crystal  space group  system  theory  remark  result
4H-silicon carbide  No. 186  Ba incorporated on the Si sublattice (Ba_{Si}), 4H polytype, quasi-cubic (k) Si site, charge -2, no free-carrier scattering, averaged over directions  r²SCAN + T-matrix and Boltzmann transport  this method missed its lab check on dopants that give free carriers; the defect's scattering is probably a little low  lattice thermal conductivity at room temperature for a defect concentration of 1 × 10¹⁷ cm⁻³ 425 W/m·K; phonon heat conductivity for 1 × 10¹⁸ defects per cubic centimetre at room temperature 399 W/m·K; 300 K lattice thermal conductivity at a defect density of 1E19 cm-3 295 W/m·K; lattice contribution to the thermal conductivity at room temperature with 1 × 10²⁰ defects per cm³ 125 W/m·K
rhombohedral indium gallium zinc oxide  No. 160  Na incorporated on the Zn sublattice (Na_{Zn}), ordered model, charge -1, no free-carrier scattering, 1e20 defects/cm³, averaged over directions  HSE06 (partly with r²SCAN force constants) + T-matrix and Boltzmann transport  the same calculation in r2SCAN missed its lab check on dopants that give free carriers; the defect's scattering is probably a little low; the change in the bonds probably reaches beyond the atoms calculated; the real, disordered material conducts heat much less well  lattice thermal conductivity (T = 300 K, boundary mean free path Λb = 20 nm) 5.51 W/m·K; lattice thermal conductivity (T = 300 K, boundary mean free path Λb = 100 nm) 9.79 W/m·K; lattice thermal conductivity (T = 300 K, boundary mean free path Λb = 1000 nm) 16.6 W/m·K
cubic boron nitride  No. 216  vacancy on the N sublattice, charge +1, no free-carrier scattering  PBEsol (partly with r²SCAN force constants) + T-matrix and Boltzmann transport  the same calculation in r2SCAN missed its lab check on dopants that give free carriers; the defect's scattering is probably a little low; from a small supercell, whose images affect the defect strongly; a lower structure may have been missed; this charge state may not be the stable one  lattice thermal conductivity at room temperature for a defect concentration of 1 × 10¹⁷ cm⁻³ 867 W/m·K; phonon heat conductivity for 1 × 10¹⁸ defects per cubic centimetre at room temperature 852 W/m·K; 300 K lattice thermal conductivity at a defect density of 1E19 cm-3 738 W/m·K; lattice contribution to the thermal conductivity at room temperature with 1 × 10²⁰ defects per cm³ 419 W/m·K; kL (300 K, defect conc. 1e21 cm⁻³) 166 W/m·K
wurtzite AlN  P63mc  Ge on Al's site, charge -1, no free-carrier scattering, 1e20 defects/cm³, averaged over directions  r²SCAN + T-matrix and Boltzmann transport  this method missed its lab check on dopants that give free carriers; the defect's scattering is probably a little low  lattice thermal conductivity (T = 300 K, boundary mean free path Λb = 20 nm) 26.5 W/m·K; lattice thermal conductivity (T = 300 K, boundary mean free path Λb = 100 nm) 50.3 W/m·K; lattice thermal conductivity (T = 300 K, boundary mean free path Λb = 1000 nm) 71.6 W/m·K
zinc-blende GeSi  F-43m  Pb on Ge's site, ordered model, neutral, 1e20 defects/cm³  r²SCAN + T-matrix and Boltzmann transport  this method missed its lab check; the real, disordered material conducts heat much less well  lattice thermal conductivity (T = 300 K, boundary mean free path Λb = 20 nm) 8.01 W/m·K; lattice thermal conductivity (T = 300 K, boundary mean free path Λb = 100 nm) 16.2 W/m·K; lattice thermal conductivity (T = 300 K, boundary mean free path Λb = 1000 nm) 26.0 W/m·K
monoclinic zirconia  No. 14  vacancy on the O sublattice, threefold O site, charge +2, no free-carrier scattering, 1e20 defects/cm³, axes a < b < c  r²SCAN + T-matrix and Boltzmann transport  this method missed its lab check on dopants that give free carriers; the defect's scattering is probably a little low; the host's anharmonic force constants fit less well than usual; a lower structure may have been missed; this charge state may not be the stable one  lattice contribution to the thermal conductivity parallel to a at room temperature 8.94 W/m·K; lattice contribution to the thermal conductivity along [010] at room temperature 10.2 W/m·K; lattice thermal conductivity perpendicular to the ab plane at room temperature 7.95 W/m·K
diamond (carbon)  -  substitutional F atom (F_{C}), charge +1, no free-carrier scattering, 1e20 defects/cm³  HSE06 (partly with r²SCAN force constants) + T-matrix and Boltzmann transport  the same calculation in r2SCAN missed its lab check on dopants that give free carriers; from a small supercell, whose images affect the defect strongly  lattice thermal conductivity κL at room temperature in the mass-only approximation for defect scattering 1830 W/m·K; lattice thermal conductivity at room temperature with defect scattering from force-constant changes only 695 W/m·K
zinc-blende aluminum arsenide  No. 216  H incorporated on the As sublattice (H_{As}), charge +2, H relaxed off the site, no free-carrier scattering, 1e20 defects/cm³  PBEsol (partly with r²SCAN force constants) + T-matrix and Boltzmann transport  the same calculation in r2SCAN missed its lab check on dopants that give free carriers; the defect's scattering is probably a little low  lattice thermal conductivity at room temperature with defect scattering from force-constant changes only 18.9 W/m·K
rutile germanium dioxide  No. 136  N incorporated on the O sublattice (N_{O}), neutral, 1 unpaired electron, 1e20 defects/cm³, averaged over directions  PBEsol (partly with r²SCAN force constants) + T-matrix and Boltzmann transport  the same calculation in r2SCAN missed its lab check; leaves out scattering by the defect's spin or reorientation  lattice thermal conductivity (T = 300 K, boundary mean free path Λb = 20 nm) 13.5 W/m·K; lattice thermal conductivity (T = 300 K, boundary mean free path Λb = 100 nm) 24.3 W/m·K; lattice thermal conductivity (T = 300 K, boundary mean free path Λb = 1000 nm) 36.3 W/m·K
zinc-blende AlP  F-43m  Zr on Al's site, charge +1, no free-carrier scattering, 1e20 defects/cm³  PBEsol (partly with r²SCAN force constants) + T-matrix and Boltzmann transport  the same calculation in r2SCAN missed its lab check on dopants that give free carriers; the defect's scattering is probably a little low; from a small supercell, whose images affect the defect strongly  lattice thermal conductivity (T = 300 K, boundary mean free path Λb = 20 nm) 8.93 W/m·K; lattice thermal conductivity (T = 300 K, boundary mean free path Λb = 100 nm) 16.2 W/m·K; lattice thermal conductivity (T = 300 K, boundary mean free path Λb = 1000 nm) 24.6 W/m·K
zinc-blende gallium arsenide  -  F interstitial (F_{i}), charge -1, no free-carrier scattering, 1e20 defects/cm³  PBEsol (partly with r²SCAN force constants) + T-matrix and Boltzmann transport  the same calculation in r2SCAN missed its lab check on dopants that give free carriers; the defect's scattering is probably a little low  lattice thermal conductivity at room temperature with defect scattering from force-constant changes only (defect mass neglected) 21.8 W/m·K
zinc-blende gallium phosphide  No. 216  Cl incorporated on the P sublattice (Cl_{P}), charge +2, no free-carrier scattering, 1e20 defects/cm³  PBEsol (partly with r²SCAN force constants) + T-matrix and Boltzmann transport  the same calculation in r2SCAN missed its lab check on dopants that give free carriers; the defect's scattering is probably a little low  lattice thermal conductivity (T = 300 K, boundary mean free path Λb = 20 nm) 6.00 W/m·K; lattice thermal conductivity (T = 300 K, boundary mean free path Λb = 100 nm) 11.7 W/m·K; lattice thermal conductivity (T = 300 K, boundary mean free path Λb = 1000 nm) 20.7 W/m·K